First-principles data

Formula	Space group	Case	Functional	Remark	Result
SrRuO<sub>3</sub>(100) (Pnma) on a GdScO<sub>3</sub>(100) (Pnma) substrate	-	-	r²SCAN+rVV10	-	shortest interfacial contact distance 1.96 Å; interfacial dipole 0.450 eV
NH4NaLi2Lu2Be2ScF17	R3	-	DFT (r2SCAN)	-	calculated density 4.13 g/cm³; cohesive energy 5.00 eV atom⁻¹
WS<sub>2</sub>(0001) (P6<sub>3</sub>/mmc) covered by Si<sub>3</sub>N<sub>4</sub>(10-10) (P31c)	-	-	r²SCAN+rVV10 with HSE06 band edges	-	valence band offset ΔE<sub>v</sub> (positive if lower in the substrate) -0.162 eV; conduction band offset ΔE<sub>c</sub> (positive if lower in the substrate) 4.48 eV
AuI(001) (P4<sub>2</sub>/ncm) covered by GeO<sub>2</sub>(100) (P4<sub>2</sub>/mnm)	-	-	r²SCAN+rVV10 with HSE06 band edges	-	valence band offset ΔE<sub>v</sub> (positive if lower in the substrate) -3.88 eV; conduction band offset ΔE<sub>c</sub> (positive if lower in the substrate) -2.23 eV
MgI<sub>2</sub>(0001) (P-3m1) on a WSe<sub>2</sub>(0001) (P6<sub>3</sub>/mmc) substrate	-	-	r²SCAN+rVV10	-	work per unit area to separate the interface into two free surfaces 0.216 J/m²; shortest interfacial contact distance 3.79 Å; interfacial dipole -0.109 eV
Fm-3m LiCl(100) on P42/nmc HfO2(001), fit 2	-	-	r²SCAN+rVV10 with HSE06 band edges	-	valence band offset ΔE<sub>v</sub> (positive if lower in the substrate) 0.947 eV; conduction band offset ΔE<sub>c</sub> (positive if lower in the substrate) 2.54 eV
TiN(100) (Fm-3m)/6H SiC(10-10)	-	-	r²SCAN+rVV10 with HSE06 band edges	this method failed a lab check: a barrier's change between two metals on one substrate	Schottky barrier to the conduction band 1.46 eV; Schottky barrier to the valence band 1.45 eV
Nb2PS	P-6m2	-	DFT (r2SCAN)	-	shear modulus μ 121 GPa; Young's modulus E 300 GPa
I41/amd YPO4(110) on I41/amd HfSiO4(110), fit 2	-	-	r²SCAN+rVV10	-	work per unit area to separate the interface into two free surfaces 2.84 J/m²; shortest interfacial contact distance 2.20 Å; interfacial dipole -0.734 eV
In<sub>2</sub>TeO<sub>6</sub>	P321	-	DFT (r2SCAN)	-	E<sub>f</sub> -1.58 eV atom⁻¹
Tl5Cd8Te5F11	P-4m2	-	hybrid DFT (HSE06)	-	calculated smallest direct gap 2.10 eV; calculated band gap including spin-orbit coupling 1.78 eV
MoHfC<sub>2</sub>	P6<sub>3</sub>/mmc	-	DFT (r2SCAN)	-	shear modulus μ 210 GPa; Young's modulus E 512 GPa
junction between In<sub>0.125</sub>Al<sub>0.375</sub>Ga<sub>0.5</sub>N and AlN on AlN(0001)	-	-	HSE06 + SOC	-	conduction band offset ΔE<sub>c</sub> (positive if lower in the first layer) 1.47 eV; calculated band gap E<sub>g</sub> of the first layer 3.26 eV; calculated band gap E<sub>g</sub> of the second layer 5.64 eV
TiAl<sub>3</sub>(001) (I4/mmm) on a BaB<sub>2</sub>Se<sub>6</sub>(001) (Cmce) substrate	-	-	r²SCAN+rVV10	this method failed a lab check: work of separation	work per unit area to separate the interface into two free surfaces 1.90 J/m²
Rh(111) (Fm-3m) on a Co<sub>2</sub>MnGa(111) (Fm-3m) substrate	-	-	r²SCAN+rVV10	-	work per unit area to separate the interface into two free surfaces 4.84 J/m²; shortest interfacial contact distance 2.42 Å; contact potential across the interface 1.05 eV
KMgH<sub>3</sub>(110) (Pm-3m) covered by NaBr(100) (Fm-3m)	-	-	r²SCAN+rVV10 with HSE06 band edges	-	valence band offset ΔE<sub>v</sub> (positive if lower in the substrate) -1.76 eV; conduction band offset ΔE<sub>c</sub> (positive if lower in the substrate) -0.0410 eV
MgAu(100) (Pm-3m)/MgO(100) (Fm-3m)	-	-	r²SCAN+rVV10 with HSE06 band edges	this method failed a lab check: a barrier's change between two metals on one substrate	Schottky barrier to the conduction band 4.09 eV; Schottky barrier to the valence band 2.61 eV
Pb<sub>2</sub>HgHf<sub>9</sub>	P4/mmm	-	DFT (r2SCAN)	-	cell volume per atom 21.7 Å3/atom
DyZrP2	R-3m	-	DFT (r2SCAN)	-	energy liberated by reaction with solid Al 0.13 eV per Al atom; first-stage gravimetric Al uptake capacity 27.4 %
C(100) (Fd-3m) covered by SrZrO<sub>3</sub>(100) (Pm-3m)	-	-	r²SCAN+rVV10 with HSE06 band edges	-	valence band offset ΔE<sub>v</sub> (positive if lower in the substrate) -0.407 eV; conduction band offset ΔE<sub>c</sub> (positive if lower in the substrate) -0.863 eV
olivine-type Cd<sub>2</sub>GeO<sub>4</sub>	-	(301) slab	DFT (r2SCAN)	-	surface energy σ 0.87 J/m²
K<sub>2</sub>SiF<sub>6</sub>(110) (Fm-3m) on a RbNdO<sub>2</sub>(10-14) (R-3m) substrate	-	-	r²SCAN+rVV10	-	work per unit area to separate the interface into two free surfaces 0.332 J/m²; shortest interfacial contact distance 2.59 Å; interfacial dipole 0.540 eV
Rh(001)/zircon-structured ZrSiO<sub>4</sub>(100)	-	-	r²SCAN+rVV10	this method failed a lab check: a work of adhesion's change between two substrates	reversible work per unit area to separate the interface into two free surfaces 1.25 J/m²; work of adhesion (capped at twice the metal surface energy) 1.25 J/m²; angle of contact 126 °
RbTbSe<sub>2</sub>(0001) (R-3m) covered by Li<sub>2</sub>Se(111) (Fm-3m)	-	-	r²SCAN+rVV10 with HSE06 band edges	4f levels left out	valence band offset ΔE<sub>v</sub> (positive if lower in the substrate) -1.34 eV; conduction band offset ΔE<sub>c</sub> (positive if lower in the substrate) -0.203 eV
Al<sub>3</sub>Hf<sub>8</sub>Y	P4/mmm	-	DFT (r2SCAN)	-	bulk elastic modulus 101 GPa
BeF<sub>2</sub>(10-11) (P3<sub>1</sub>21) on a RbCaF<sub>3</sub>(110) (Pm-3m) substrate, fit 3	-	-	r²SCAN+rVV10	-	work per unit area to separate the interface into two free surfaces 1.63 J/m²; shortest interfacial contact distance 1.52 Å; interfacial dipole 1.57 eV
CaF<sub>2</sub>(111) (Fm-3m) on an AlGa<sub>3</sub>N<sub>4</sub>(010) (Cm) [wurtzite (11-20)] substrate	-	-	r²SCAN+rVV10	-	work per unit area to separate the interface into two free surfaces 0.814 J/m²; shortest interfacial contact distance 1.74 Å; interfacial dipole -1.05 eV
junction between Ga0.8125Al0.1875N and In0.0625Al0.125Ga0.8125N on Ga0.8125Al0.1875N(0001)	-	-	HSE06 + SOC	this method failed a lab check: barrier for holes	valence band offset ΔE<sub>v</sub> (positive if lower in the second layer) -0.140 eV
junction between PbTi<sub>0.75</sub>Hf<sub>0.25</sub>O<sub>3</sub> and CaSnO<sub>3</sub> on BaHf<sub>0.25</sub>Ti<sub>0.75</sub>O<sub>3</sub>(001)	-	-	a dielectric-dependent hybrid + SOC	this method failed a lab check: barrier for electrons	conduction band offset ΔE<sub>c</sub> (positive if lower in the first layer) 0.376 eV
GeSe/WSi<sub>2</sub>N<sub>4</sub> bilayer	-	-	r²SCAN+rVV10 with HSE06 band edges	this method failed a lab check: barrier for holes	valence band offset ΔE<sub>v</sub> (positive if lower in the top layer) -0.760 eV
Pt(001)/rutile-structured SnO<sub>2</sub>(100)	-	-	r²SCAN+rVV10	this method failed a lab check: a work of adhesion's change between two substrates	reversible work per unit area to separate the interface into two free surfaces 1.46 J/m²; work of adhesion (capped at twice the metal surface energy) 1.46 J/m²; angle of contact 115 °
GeTe(100) (Fm-3m) covered by SrS(100) (Fm-3m), fit 2	-	-	r²SCAN+rVV10 with HSE06 band edges	-	valence band offset ΔE<sub>v</sub> (positive if lower in the substrate) -1.63 eV; conduction band offset ΔE<sub>c</sub> (positive if lower in the substrate) 1.50 eV